First-principles data

[r2SCAN] AlRu6Ti3Si2(1 3 -3) slab (C2/m): surface energy = 2.63 J m⁻²
[r2SCAN] Pt3Sc (P63/mmc): G = 77 GPa, Young's modulus = 205 GPa
[r2SCAN] ScGaTe2Se (Pnma): magnetic moment per atom = 0.00 μB/atom
[r2SCAN] ordered Sr3Ge0.75Si0.25O2(0 0 1) slab (P42/nmc) (remark: may be polar): surface energy = 0.95 J m⁻²